Calculated properties

a-InGaZnO₄ at a low density of 4.75 g/cm³, Zn atom (bonded to 4 O; 2.66 Å from the defect) at interstitial H (charge +1; as a hydroxyl; nearest metals Ga at 2.4 Å, Ga at 2.6 Å, Zn at 2.7 Å, Zn at 2.9 Å and In at 3.2 Å) by HSE06 on r2SCAN geometries (remark: such values missed their lab check; a learned potential made the glass) → ⁶⁷Zn NQCC (C_Q) 31.8 MHz